Simulation summary

When the gas-phase ion-pair formation e⁻ + ScH(iPr)2 → ScH(iPr)⁺ + iPr⁻ + e⁻ is calculated with r2SCAN-D4//ωB97X-D3(BJ) (remark: not checked against measurements), the thermochemical threshold energy at 0 K is 8.56 eV. When the gas-phase dissociative ionization e⁻ + Hdmae → NMe2⁺ (rearranged) + CH2CH2OH + 2 e⁻ (parent molecule: 2-dimethylaminoethanol) is calculated with B2GP-PLYP-D3(BJ)//ωB97X-D3(BJ) (remark: this method's mean absolute error is over its lab check's limit), the thermochemical threshold energy at 0 K is 9.05 eV.